Within detailed balance with unit sticking on rev-vdW-DF2, NiCp(NO) adsorbed on Ni/Si-terminated NiSi(111) (remark: this method missed its lab check on binding energies) is found to have a common logarithm of the desorption rate coefficient k_des in s⁻¹ at 200 °C of -11.4, a common logarithm of the desorption rate coefficient k_des in s⁻¹ at 300 °C of -6.4 and a common logarithm of the desorption rate coefficient k_des in s⁻¹ at 400 °C of -2.9. Within B2GP-PLYP-D3(BJ)//ωB97X-D3(BJ), the I-loss channel forming CClI⁻ in DEA to gaseous CClI2 (remark: not checked against measurements) is found to have a thermochemical threshold E_th(0 K) of -0.10 eV. erbium-doped Hf0.5Zr0.5O2 in the polar Pca2_1 phase, Er on 6.25% of cation sites with compensating V_O on 1.56% of O sites (σ = 0, Hf15Zr15Er2O63 SQS (one configuration), homogeneous P reversal through P4_2/nmc) was studied in PBEsol (remark: the same calculation in r2SCAN+rVV10 missed its lab check; real films switch at far lower fields), where its E_c,int from the path's maximum slope, forward direction equals 10.3 MV/cm and its intrinsic coercive field from the maximum slope of the switching path, backward equals 8.6 MV/cm. Within PBEsol, orthorhombic Pca2₁ ZrO2 (coherent (nucleation-free) switching with polar-spacer role reversal, (111) film, +3% biaxial strain) (remark: not checked against measurements) is found to have a P_s = ΔP/2 along the c axis of 43.6 μC cm⁻².